{"formula": "BaSrTiSnO₆", "sg": "No. 25", "case": "Hᵢ[0], calculated in a cell of 30 atoms", "xc": "LDA", "largest shift of a host atom [Å]": 0.234}
{"formula": "Zn6S4SeTe", "sg": "P3m1", "case": "neutral S interstitial, 36-atom cell", "xc": "PBEsol", "largest shift of a host atom [Å]": 0.923}